compound; symmetry; system; functional; remark; result
monoclinic Al₅GaAs₄Sb₂; #3; neutral interstitial Ga (Gaᵢ), 24-atom supercell; r2SCAN; -; largest shift of a host atom 0.180 Å
rhombohedral La₈AsSe₄S₃; #166; neutral missing S atom (VS), 32-atom supercell; r2SCAN; -; density of states within about 0.4 eV of the Fermi level 0.556 states/eV per atom
cubic Ag₇Ni; #225; -; HSE06; doubtful; density of states within about 0.4 eV of the Fermi level 0.243 states/eV per atom
tetragonal La₄SrTe₅(100); #139; thickness t = 9.1 Å; PBEsol; -; work function 2.82 eV
Mg3RhCu2; P4/mmm; (110) surface, 4.4 Å film; rev-vdW-DF2; -; work function 3.67 eV
rhombohedral AuCrF₆; #148; neutral missing Au atom (VAu), 32-atom supercell; r²SCAN+rVV10; -; "net spin moment of the cell 3 μB; largest spin moment on one atom 2.219 μB"
rhombohedral AuBa₂O₂Cl; #166; Se substituting for Cl (SeCl), site fraction 1/7; HSE06; doubtful: it includes the strain energy of another functional's geometry; substitution energy 3.28 eV
Al4As3Sb; P3m1; neutral As-on-Sb antisite (site 2 of 2), 64-atom cell, from the pure elements; AM05; doubtful: it includes the strain energy of another functional's geometry; formation energy -0.85 eV